Calculated properties

According to r2SCAN+rVV10, Ge3C3Sb2 [P3] has a net magnetic moment μ of 0.0 μ_B/atom. At the r2SCAN+rVV10 level, LaNbO3(O2) [P21/c] shows a ΔE_f of -2.8 eV per atom. According to r2SCAN+rVV10, RbAgPdSe2 [P21/m] has a calculated band gap E_g of 0.3 eV. At the r2SCAN+DMFT at 600 K with a fixed double counting level, Mn2Fe3Ge3 [Cmcm] (double counting: fixed, bands: r2scan, kelvin: 600) shows a spectral weight on magnetic ions normalised to the total at the poorer edge of the DMFT energy gap, assigned 0 if there is no gap or a broad band sets it of 0.00 % and a site-averaged persistent magnetic moment μ_Mn in DMFT of 2.95 Bohr magnetons.